DFT-PBEsol gives Al diffusion along the Σ3 (110) twist grain boundary in bcc Mo (remark: the same calculation in r2SCAN missed its lab check) an E_seg relative to the most stable bulk Mo site (negative = bound) of 0.05 eV.